rhombohedral ZnLuAsO (space group R3̄m) was studied in HISS, where its theoretical band gap equals 1.39 eV.
Ag2Li2ZrO4 (space group C2/m) was studied in DFT-PBEsol, where its mean electronic relative permittivity equals 5.239 and its long-wavelength refractive index (mean over directions) equals 2.289.
Within DFT-r2SCAN, Sr3CaS2O2 (space group P4/mmm) is found to have a formation energy of -2.45 eV/atom.
Within PBEsol+U, cubic Zr₃TiO (zirconium titanium oxide) (space group Pm3̄m) (remark: without LO-TO splitting) is found to have a highest zone-center phonon frequency of 511 cm-1.
trigonal Sn₂SSe₂Te (space group P3m1) was studied in rVV10, where its volume equals 27.6 Å³/atom.
PtSiS (space group Pca21) was studied in DFT-PBEsol, where its formation energy equals -0.82 eV/atom.
Within r²SCAN-L, Ta2V2GeSi (space group P4mm) is found to have a density of states within about 0.2 eV of the Fermi level of 0.564 states/eV per atom.
Within DFT-PBEsol, trigonal CaLa₂Te₃ (calcium lanthanum telluride) (space group P3̄m1) is found to have a lowest optical phonon at the zone centre (negative if imaginary) of 73.22 cm⁻¹, a resistivity from phonons at 300 K (in the basal plane) of 31.65 μΩ cm, a resistivity from phonons at 300 K (along c) of 91.15 μΩ cm, an electron-phonon coupling constant λ of 0.301 and an electrons' mean free path at 300 K of 6.603 nm.
rhombohedral Ga₅InB₂As₈ (space group R3m) was studied in HISS+SOC, where its mean electron effective mass equals 0.15 m_e.
Within r²SCAN+SOC, tetragonal FrGe₂F₅ (space group I4/mmm) is found to have a formation energy of -2.20 eV/atom.
Within DFT-HSE06, cubic Li₆PO₅I (space group F4̄3m) is found to have a formation energy of -2.22 eV/atom.
trigonal Ba₂CaTe₃ (barium calcium telluride) (space group P3̄m1) was studied in DFT (LDA) (remark: without LO-TO splitting), where its highest zone-center phonon frequency equals 194 cm-1.